{"formula": "SnGe3Te4", "sg": "Amm2", "xc": "vdW-DF", "remark": "doubtful: the cell and its end members may not have kept one structure", "mixing energy relative to GeTe and SnTe in the I4/mmm structure [meV/atom]": 12.72}
{"formula": "Sn3GeTe4", "sg": "Amm2", "xc": "revTPSS", "remark": "doubtful: it includes the strain energy of another functional's geometry", "mixing energy relative to GeTe and SnTe in the I4/mmm structure [meV/atom]": 9.537}